[r²SCAN] 3C-SiC(001) covered by ZrRu: interfacial energy per unit area (γ_int) = 1.53 J/m^2
[r²SCAN] MgRh on Si(110): interfacial energy per unit area (γ_int) = -0.80 J/m^2